First-principles data

* K2Pd2CoS4 [Fmmm], (110) face, 5.3 Å thick film: r2SCAN surface energy γ 0.70 J m-2
* ordered Cd0.4Zn0.6Se [I-4m2], (100) face, 4.1 Å thick film: LDA (remark: doubtful: it includes the strain energy of another functional's geometry) surface energy γ 0.40 J m-2
* MoIr8 [I4/mmm], (100) surface, 12.2 Å film: HSE06 (remark: doubtful: it includes the strain energy of another functional's geometry) surface energy γ 3.41 J m-2
* RaSr2S3 [P-3m1], (10-10) face, 11.3 Å thick film: PET-MAD-S 1.6 (machine-learned potential) surface energy γ 1.10 J m-2
* Ba2Fe2OSe2F2 [I4/mmm], (100) face, 4.1 Å thick film: r2SCAN surface energy γ 0.63 J m-2
* CoNi3Cu2 [P3m1], (11-20) face, 7.4 Å thick film: BEEF-vdW (remark: doubtful: it includes the strain energy of another functional's geometry) surface energy γ 2.02 J m-2
* MnP-type IrSi [Pnma], (110) face, 5.6 Å thick film: PET-MAD-S 1.6 (machine-learned potential) surface energy γ 2.25 J m-2
* MgIn8 [I4/mmm], (001) face, 4.9 Å thick film: r2SCAN surface energy γ 0.44 J m-2
* CdSn3Se4 [R-3m], (10-10) surface, 3.6 Å film: PET-OMat-S (machine-learned potential) surface energy γ 0.27 J m-2
* ordered Rb0.5K2.5As [P3m1], (11-20) face, 8.7 Å thick film: LDA (remark: doubtful: it includes the strain energy of another functional's geometry) surface energy γ 0.30 J m-2
* Pt8Ag [P-31m], (10-10) face, 8.3 Å thick film: LDA (remark: doubtful: it includes the strain energy of another functional's geometry) surface energy γ 2.56 J m-2
* Ba3Lu2O6 [I4/mmm], (101) face, 12.6 Å thick film: MACE-MPA-0+D3(BJ) (machine-learned potential) surface energy γ 0.87 J m-2
* YNi2Cu4 [I4/mmm], (101) face, 3.8 Å thick film: r2SCAN surface energy γ 1.88 J m-2
* NbInS2 [P-6m2], (11-20) face, 9.8 Å thick film: HSE06 (remark: doubtful: it includes the strain energy of another functional's geometry) surface energy γ 1.08 J m-2
* La4N2SSe2 [C2/m], (010) face, 8.0 Å thick film: r2SCAN surface energy γ 0.97 J m-2
* Ti4NbGe3 [I4/mcm], (101) surface, 9.0 Å film: HSE06 (remark: doubtful: it includes the strain energy of another functional's geometry) surface energy γ 1.91 J m-2
* Mg5Pt6Al [Immm], (001) surface, 12.4 Å film: HSE06 (remark: doubtful: it includes the strain energy of another functional's geometry) surface energy γ 1.54 J m-2
* MgZr [P4/nmm], (101) face, 8.7 Å thick film: r2SCAN+SOC (remark: doubtful: it includes the strain energy of another functional's geometry) surface energy γ 1.37 J m-2
* Ba2Ir3O8 [C2/m], (110) face, 11.1 Å thick film: MACE-MPA-0 (machine-learned potential) surface energy γ 0.74 J m-2
* Ru2AlSi [P4/mmm], (110) face, 8.3 Å thick film: HSE06 (remark: doubtful: it includes the strain energy of another functional's geometry) surface energy γ 2.36 J m-2
* Ag2PbBr4 [C2/m], (010) surface, 11.2 Å film: HSE06 (remark: doubtful: it includes the strain energy of another functional's geometry) surface energy γ 0.15 J m-2
* InB2P2As [P3m1], (11-20) surface, 5.2 Å film: r2SCAN+SOC (remark: doubtful: it includes the strain energy of another functional's geometry) surface energy γ 0.60 J m-2
* YScO4 [Cm], (010) surface, 5.3 Å film: HSE06 surface energy γ 1.36 J m-2
* CdGeN2 [I-42d], (110) face, 3.5 Å thick film: HSE06 surface energy γ 1.38 J m-2